Crystal & Space group & Theory & −Re(ε)/Im(ε) at a wavelength of 633 nm & Reflectance R at λ = 633 nm [%] & Mean imaginary relative permittivity ε″ due to interband transitions in the 800–2500 nm range & ⟨σ_abs⟩/V over the 700–1350 nm band for a small sphere in H₂O [μm² per μm³] & ⟨σ_abs⟩/V over the 400–700 nm band for a small sphere in H₂O [μm² per μm³] \\
\hline
Al2IrO6 & P4_2/mnm, No. 136 & r2SCAN meta-GGA & 0.00 & 44 & 9.9 & 6.2 & 34.7 \\